First-principles data

* rock-salt RbF in Fm-3m: LDA polycrystalline Poisson's ratio ν (Hill average) 0.311, longitudinal acoustic velocity (polycrystalline average) 3.771 km s⁻¹, v$_t$ (polycrystal) 1.975 km s⁻¹, Debye temperature (elastic) 240.7 K; vs experiment: Poisson's ratio = 0.299 (NaCl structure, polycrystal, 298 K, Voigt-Reuss-Hill average of single-crystal constants, from single-crystal elastic constants), longitudinal speed of sound = 3.42 km/s (rock salt, polycrystal), transverse speed of sound = 1.82 km/s (rock salt, polycrystal), Debye temperature = 228 K
* CdGeAs4O2 in P-6m2: PBE (remark: doubtful: it includes the strain energy of another functional's geometry) formation energy 0.09 eV per atom
* Ni3ZnN in Pm-3m, on the lattice of Mn3ZnN: PBE electronic density of states near the Fermi level (within about 0.2 eV) 0.688 states/eV per atom, maximum atom-resolved spin moment 0.000 μ_B
* monoclinic Cd$_3$ZnSe$_2$Te$_2$ in Cm, under uniaxial strain of -3% in the [001] direction, other dimensions fixed: PBE CBM effective mass 0.06 m_0
* hexagonal B$_4$N$_3$P in P$\bar{6}$m2: LDA bulk modulus K 110 GPa
* orthorhombic ZrTiNbN$_3$ in Imm2: PBE d$_{max}$ from N to its first coordination shell 2.283 Å
* rhombohedral ScInO$_3$ in R3c, +2.4% biaxial strain parallel to (0001): PBEsol cell parameter a 5.529 Å, cell length c 14.07 Å, calculated density 5.558 g cm⁻³, mean distance to the closest neighbouring atom 2.100 Å, smallest first-neighbour distance of scandium 2.089 Å, d$_{max}$ from Sc to its first coordination shell 2.200 Å
* tetragonal As$_2$OTe$_2$ in P4/nmm, P = 6 GPa: PBE+D3(BJ) cell volume per atom 20.2 Å³/atom
* fluorite CdF2 in Fm-3m, on the lattice of CaF2: PBE+D3 lowest Γ-point phonon frequency excluding acoustic modes (imaginary reported as negative) 200.4 cm-1, mean clamped-ion dielectric constant 2.817, orientationally averaged refractive index in the long-wavelength limit 1.678, birefringence Δn (n$_e$ − n$_o$) 0.000; vs experiment: unstrained CdF2 (Fm-3m): refractive index = 1.562 (at 589 nm); unstrained CdF2 (fluorite, Fm-3m): electronic permittivity = 2.4
* trigonal Cd$_6$S$_5$Te in P3m1: PBEsol formation energy -0.55 eV per atom
* trigonal Al$_2$PAs in P3m1, sheared by +3.6% between the [1$\bar{1}$00] and [0001] axes: PBEsol static dielectric constant 11.1
* LiBaAs in P-6m2: PBEsol formation energy -0.94 eV per atom